Calculated properties

At the DFT (r2SCAN) level, Hf2NiZnN [P4/nmm] shows an energy of formation of -0.94 eV/atom.

Experiment gives FePO4 (phase not stated) a formation enthalpy of -1297 kJ/mol. According to r2SCAN+U, FePO4 (ferric orthophosphate) [Pbca, #61] has an energy of formation of -2.17 eV/atom.

At the r2SCAN+U level, K4CuNp3O12 [I4/mmm, #139] shows an energy of formation of -2.51 eV/atom.

According to DFT (r2SCAN), BaAu3Al4 [P4/mmm, #123] has an energy of formation of -0.59 eV/atom.